{"compound": "Rb2KZnCl5", "space_group": "No. 140", "method": "r²SCAN+rVV10", "nearest-neighbour Zn–Cl distance [angstrom]": 2.25, "nearest-neighbour Rb–Cl distance [angstrom]": 3.19, "nearest-neighbour K–Cl distance [angstrom]": 3.51}
{"compound": "Ti4PdAl", "space_group": "P4/mmm", "method": "DFT-r2SCAN", "nearest-neighbour Ti–Pd distance [angstrom]": 2.74, "nearest-neighbour Ti–Al distance [angstrom]": 2.77}
{"compound": "AgCuO2", "space_group": "No. 194", "method": "r²SCAN+U", "nearest-neighbour Cu–O distance [angstrom]": 1.99, "nearest-neighbour Ag–O distance [angstrom]": 2.06}
{"compound": "L10 NbIr", "method": "DFT-r2SCAN", "nearest-neighbour Nb–Ir distance [angstrom]": 2.80}
{"compound": "SrNi(SeO4)2", "space_group": "No. 148", "method": "r²SCAN+U", "nearest-neighbour Se–O distance [angstrom]": 1.65, "nearest-neighbour Ni–O distance [angstrom]": 2.07, "nearest-neighbour Sr–O distance [angstrom]": 2.86}
{"compound": "Y5Ir4Zn", "space_group": "P4/mmm", "method": "DFT-r2SCAN", "nearest-neighbour Y–Ir distance [angstrom]": 2.93, "nearest-neighbour Y–Zn distance [angstrom]": 3.07}
{"compound": "Hf6Os7Al16", "space_group": "No. 225", "method": "DFT-r2SCAN", "nearest-neighbour Os–Al distance [angstrom]": 2.50, "nearest-neighbour Hf–Al distance [angstrom]": 2.90}
{"compound": "Mg14VZn", "space_group": "No. 187", "method": "DFT-r2SCAN", "NN Mg–Mg separation [angstrom]": 3.05, "nearest-neighbour Mg–Zn distance [angstrom]": 3.05, "nearest-neighbour Mg–V distance [angstrom]": 3.07}
{"compound": "Ca2LaPd4Ga2", "space_group": "C2/m", "method": "DFT-r2SCAN", "nearest-neighbour Pd–Ga distance [angstrom]": 2.57, "nearest-neighbour Ca–Pd distance [angstrom]": 2.94, "nearest-neighbour La–Pd distance [angstrom]": 3.13}
{"compound": "VNiRhPt", "space_group": "No. 119", "method": "DFT-r2SCAN", "nearest-neighbour Ni–Rh distance [angstrom]": 2.62, "nearest-neighbour V–Pt distance [angstrom]": 2.62, "nearest-neighbour V–Rh distance [angstrom]": 2.62}
{"compound": "Li2YbVF8", "space_group": "No. 82", "method": "r²SCAN+U", "nearest-neighbour Li–F distance [angstrom]": 1.88, "nearest-neighbour V–F distance [angstrom]": 2.04, "nearest-neighbour Yb–F distance [angstrom]": 2.20}
{"compound": "PrCuSb2", "space_group": "No. 129", "method": "DFT-r2SCAN", "nearest-neighbour Cu–Sb distance [angstrom]": 2.65, "NN Sb–Sb separation [angstrom]": 3.07, "nearest-neighbour Pr–Sb distance [angstrom]": 3.26}
{"compound": "FrNiP3O9", "space_group": "R32", "method": "r²SCAN+U", "nearest-neighbour P–O distance [angstrom]": 1.48, "nearest-neighbour Ni–O distance [angstrom]": 2.05, "nearest-neighbour Fr–O distance [angstrom]": 3.08}
{"compound": "C5H3BrO2", "space_group": "No. 33", "method": "r²SCAN+rVV10", "nearest-neighbour C–H distance [angstrom]": 1.08, "nearest-neighbour C–O distance [angstrom]": 1.21, "NN C–C separation [angstrom]": 1.35, "nearest-neighbour C–Br distance [angstrom]": 1.88}
{"compound": "Li4GaTaO6", "space_group": "No. 5", "method": "DFT-r2SCAN", "nearest-neighbour Ga–O distance [angstrom]": 1.98, "nearest-neighbour Ta–O distance [angstrom]": 1.99, "nearest-neighbour Li–O distance [angstrom]": 2.05}
{"compound": "CaMnO2", "space_group": "P4/mmm", "method": "r²SCAN+U", "nearest-neighbour Ca–O distance [angstrom]": 2.30, "nearest-neighbour Mn–O distance [angstrom]": 2.30}
{"compound": "ZrV6P4", "space_group": "No. 187", "method": "DFT-r2SCAN", "nearest-neighbour V–P distance [angstrom]": 2.33, "nearest-neighbour Zr–P distance [angstrom]": 2.81}
{"compound": "Ba6Ca", "space_group": "R-3m", "method": "DFT-r2SCAN", "NN Ba–Ba separation [angstrom]": 4.24, "nearest-neighbour Ba–Ca distance [angstrom]": 4.24}
{"compound": "Sc4NiIr3", "space_group": "No. 139", "method": "DFT-r2SCAN", "nearest-neighbour Sc–Ir distance [angstrom]": 2.76, "nearest-neighbour Sc–Ni distance [angstrom]": 2.76}
{"compound": "Nb5B2As", "space_group": "No. 140", "method": "DFT-r2SCAN", "NN B–B separation [angstrom]": 2.04, "nearest-neighbour Nb–B distance [angstrom]": 2.41, "nearest-neighbour Nb–As distance [angstrom]": 2.68}
{"compound": "cubic Laves phase HfCr2", "method": "DFT-r2SCAN", "NN Cr–Cr separation [angstrom]": 2.55, "nearest-neighbour Hf–Cr distance [angstrom]": 2.99}
{"compound": "NaSrFeF6", "space_group": "No. 19", "method": "r²SCAN+U", "nearest-neighbour Fe–F distance [angstrom]": 1.93, "nearest-neighbour Na–F distance [angstrom]": 2.22, "nearest-neighbour Sr–F distance [angstrom]": 2.39}
{"compound": "Ba2CuF7", "space_group": "C2/c", "method": "DFT-r2SCAN", "nearest-neighbour Cu–F distance [angstrom]": 1.76, "nearest-neighbour Ba–F distance [angstrom]": 2.64}
{"compound": "TlCr2RhO8", "space_group": "No. 164", "method": "DFT-r2SCAN", "nearest-neighbour Cr–O distance [angstrom]": 1.60, "nearest-neighbour Rh–O distance [angstrom]": 1.96, "nearest-neighbour Tl–O distance [angstrom]": 2.96}